With HSE06+rVV10 on r²SCAN+rVV10 geometries, we obtain for single Zr atom on freestanding monolayer 1H-MoSe2 with an O_Se substitutional defect in the upper face (remark: the same calculation in r2SCAN+rVV10 missed its lab check; the top is a crossing of two electronic states; the highest hop lies on one face, not in the crossing) a transition-state energy relative to the isolated atom, for passage through the sheet of -2.47 eV and an energy of the penetration transition state referenced to the adatom on the pristine sheet of 0.10 eV.

Calculations on one N atom on free-standing monolayer h-BN with a divacancy with rev-vdW-DF2 on r²SCAN+rVV10 geometries (remark: r2SCAN+rVV10 missed the one such barrier measured; bonds of the sheet break open; the top is no saddle, but the path's highest minimum; changing places with one of the sheet's atoms may be far easier; partly strain, at r2SCAN+rVV10's lattice constant) yield an energy of the penetration transition state with respect to the isolated atom of -6.29 eV, a saddle-point energy for passage through the sheet, referenced to ½ N2 of -1.17 eV and a penetration TS energy referenced to an adatom on the defect-free sheet of -5.77 eV.